DFT results

cubic Cu (copper) (Fm-3m), cleavage fracture on a (111) plane decorated with Pb_Cu substitutional defects, 4.52 Pb per nm² or 1 per 4 primitive cells of the plane, neutral cell, cut between atomic planes 2.06 Å apart
functional: RPBE on rescaled r2SCAN geometries
remark: not checked against measurements
change in the work of rigid separation from the pure host value, per lead atom: -1.28 eV
ideal cleavage strength (rigid separation, estimated at the opening where the r2SCAN stress peaks): 11.2 GPa
relative change in peak traction compared with the pure crystal, estimated at the r2SCAN peak opening: -35.3 %

cubic Al (aluminium) (Fm-3m), cleavage fracture on a (111) plane decorated with Pb_Al substitutional defects, 3.63 Pb per nm² or 1 per 4 primitive cells of the plane, neutral cell, cut between atomic planes 2.30 Å apart
functional: RPBE on rescaled r2SCAN geometries
remark: not checked against measurements
change in the work of rigid separation from the pure host value, per lead atom: -0.89 eV
ideal cleavage strength (rigid separation, estimated at the opening where the r2SCAN stress peaks): 7.07 GPa
relative change in peak traction compared with the pure crystal, estimated at the r2SCAN peak opening: -34.6 %

Si (Fd-3m), cleavage through a sheet of Pb on Si sites in the (111) plane, 1.95 Pb per nm² or 1 per 4 primitive cells of the plane, neutral cell, cut between atomic planes 2.36 Å apart
functional: r²SCAN
remark: not checked against measurements
change in the work of rigid separation from the pure host value, per lead atom: -0.66 eV
ideal cleavage strength (rigid separation): 20.8 GPa
relative change in cohesive strength (peak traction) vs. the pure crystal: -6.7 %